DFT results

Q: What does DFT (PBEsol) give for YHg (Pm-3m)?
A: The second-order elastic constant C44 is 39.73 GPa, the temperature of fusion (T_fus) is 1617 K, the Poisson's ratio from the Hill-averaged bulk and shear moduli is 0.330, the longitudinal sound speed in the polycrystalline material is 3.392 km/s, the polycrystalline transverse sound velocity is 1.708 km/s and the Debye temperature (elastic) is 196.0 K.

Task: estimate the DFT (PBEsol) result for Mn2V (P63/mmc, #194) (cell parameters taken from TiMn2) (remark: doubtful: the average over energy may be far from the value at the Fermi level itself, and can even change the other way).
Answer: electronic density of states near the Fermi level (within about 0.4 eV) 1.582 states/eV per atom